Simulation summary

| compound | case | functional | remark | C_Q (e²qQ/h) of ¹⁷O [MHz] | asymmetry parameter η of the electric field gradient tensor |
|---|---|---|---|---|---|
| low-density non-crystalline InGaZnO₄ (mass density 4.75 g/cm³) | O atom (bonded to 2 In and 1 Ga; 3.10 Å from the defect) at interstitial H (charge -1; as a hydroxyl; nearest metals Ga at 2.4 Å, In at 2.5 Å, Zn at 2.7 Å, In at 2.9 Å and In at 3.0 Å) | r²SCAN | such values missed their lab check; a learned potential made the glass; metals trap two of the electrons, and in HSE06 such forms are almost never as stable as charge +1 | 3.61 | 0.49 |